| formula | space group | theory | volume [Å³/atom] |
|---|---|---|---|
| aluminium sulphide | Cc, monoclinic | LDA | 20 |